Computed values

rock-salt YSb (Fm-3m) by the bands' velocities (r²SCAN, with PBEsol's spin-orbit correction) -> plasma energy ħω_p (r2SCAN) 2.05 eV
CaPt4Si2 (P42/mnm) by r²SCAN -> plasma energy ħω_p (r2SCAN) 4.06 eV, r2SCAN resistivity of a square wire of width 8 nm at 300 K 26.9 μΩ·cm, Ziman resistivity ρe-ph at T = 77 K (r²SCAN) 5.67 μΩ·cm, Drude relaxation time at 300 K (r2SCAN) 9.6 fs, phonon-limited (1/ρ)(dρ/dT) at T = 300 K from r2SCAN 0.361 % per K, maximum-to-minimum directional resistivity ratio from the r²SCAN functional 2.71
ReZrSi (P-62m, #189) by the bands' velocities (r²SCAN, with PBEsol's spin-orbit correction) -> plasma energy ħω_p (r2SCAN) 2.17 eV
Hf4N3 (R-3m, #166) by r²SCAN -> plasma energy ħω_p (r2SCAN) 4.25 eV, r2SCAN resistivity of a square wire of width 8 nm at 300 K 43.6 μΩ·cm, Ziman resistivity ρe-ph at T = 77 K (r²SCAN) 4.16 μΩ·cm, Drude relaxation time at 300 K (r2SCAN) 7.9 fs, phonon-limited (1/ρ)(dρ/dT) at T = 300 K from r2SCAN 0.419 % per K, maximum-to-minimum directional resistivity ratio from the r²SCAN functional 1.45